Computed values

Formula	Symmetry	Functional	Remark	Energy of mixing from SnCdSSe and SnCdSTe in the Pmmn structure [meV/atom]
Sn4Cd4S4Te3Se	Fmm2	DFT (LDA)	doubtful: it includes the strain energy of another functional's geometry	8.065